Simulation summary

When Cd₆S₂Se₃Te (Pm, No. 6) (+1.6% strain along [001], no Poisson relaxation) is calculated with PBEsol (remark: doubtful: the gap is so narrow that the bands may be inverted), the CBM effective mass is 0.05 m0.